DFT results

Li2O2 (P-6m2) by derived from G0W0 from HSE06 → band gap increase from HSE06 to G0W0 2.37 eV
Rb2Pb2O3 (I2_13) by derived from G0W0 from HSE06 → band gap increase from HSE06 to G0W0 0.91 eV
Sr2C2S (P4/nmm), start: HSE06 by derived from G0W0 from HSE06 → band gap increase from HSE06 to G0W0 1.28 eV
Ba5HTe2F7 (P1) by derived from G0W0 from HSE06 → band gap increase from HSE06 to G0W0 1.14 eV